Computed values

Calculations on gaseous OsI2⁺ (sextet, cation of: osmium diiodide) with r2SCAN-D4//ωB97X-D3(BJ) (remark: the doublet is spin-contaminated, so the true gap may differ much) yield an electronic energy of the doublet relative to the sextet of 0.64 eV.
Calculations on gaseous MoCpH⁻ (sextet, anion of: (cyclopentadienyl)hydridomolybdenum) with PBE0-D3(BJ)//ωB97X-D3(BJ) yield an electronic energy of the doublet relative to the sextet of 0.39 eV and an electronic energy of the quartet relative to the sextet of 0.44 eV.
Calculations on gaseous Mo(CO)(PF3)⁺ (sextet, cation of: carbonyl(trifluorophosphine)molybdenum) with B2GP-PLYP-D3(BJ)//ωB97X-D3(BJ) (remark: the doublet is spin-contaminated, so the true gap may differ much; a ground state's spin is unsure) yield an electronic energy of the doublet relative to the sextet of 0.58 eV.
Calculations on gaseous OsF2⁺ (sextet, cation of: osmium difluoride) with ωB97M-V//ωB97X-D3(BJ) (remark: the doublet is spin-contaminated, so the true gap may differ much) yield an electronic energy of the doublet relative to the sextet of 0.50 eV.